## InAlSe3 [R32, no. 155]
LDA results
formation energy: -0.64 eV/atom

## SrScCu10 [P6/mmm, no. 191]
SevenNet-0 (machine-learned potential) results
formation energy: -0.09 eV/atom

## Sc2YN3 [I4/mmm, no. 139]
PET-MAD-S 1.6 (machine-learned potential) results
formation energy: -2.08 eV/atom

## Cu3Ni [Pm-3m, no. 221]
LAK results
remark: doubtful: it includes the strain energy of another functional's geometry
formation energy: 0.06 eV/atom

## Au3NiCu4Sn4 [Amm2]
SevenNet-l3i5 (machine-learned potential) results
formation energy: -0.08 eV/atom

## Mg3Al2O6 [R3m, no. 160]
r2SCAN results
remark: doubtful: it includes the strain energy of another functional's geometry
formation energy: -3.05 eV/atom

## Ba2Ag2CTe [P-6m2]
PET-OMAD-S (machine-learned potential) results
formation energy: 0.03 eV/atom

## AlMo [P3m1]
PET-OMAD-S (machine-learned potential) results
formation energy: 0.04 eV/atom